DFT results

With DFT (r2SCAN), we obtain for a neutral vacancy on the lead sublattice in tetragonal Pb3O4 (trilead tetraoxide) [P42/mbc, tetragonal] (Pb-rich conditions) a defect formation energy of 5.34 eV.

With DFT (r2SCAN), we obtain for a neutral vacancy on the selenium sublattice in monoclinic Rb2TeSe4 [C2/m, monoclinic] (Se-rich conditions) a defect formation energy of 0.70 eV.

With r2SCAN+rVV10, we obtain for a neutral vacancy on the tellurium sublattice in monoclinic Cd2ZnTe3 [Cc, monoclinic] (Te-rich conditions) a defect formation energy of 2.64 eV.

With r2SCAN+rVV10, we obtain for a neutral vacancy on the silver sublattice in orthorhombic AgIn3As2Se2 [Fmm2, orthorhombic] (Ag-rich conditions) a defect formation energy of 0.60 eV.

With r2SCAN+rVV10, we obtain for a neutral vacancy on the cadmium sublattice in tetragonal MgCdZn2O4 [I-42m, tetragonal] (Cd-rich conditions) a defect formation energy of 5.61 eV.

With r2SCAN+rVV10, we obtain for a neutral vacancy on the tellurium sublattice in rhombohedral CaBi2Te4 [R-3m, rhombohedral] (Te-rich conditions) a defect formation energy of 2.09 eV.

With DFT (r2SCAN), we obtain for a neutral K vacancy in K3Au3Tl2 [Cmcm] (K-rich) a defect formation energy of 1.13 eV.

Calculations on a neutral vacancy on the nitrogen sublattice in orthorhombic Ti4BeN2 [Cmcm, orthorhombic] (N-rich conditions) with DFT (r2SCAN) yield a defect formation energy of 4.75 eV.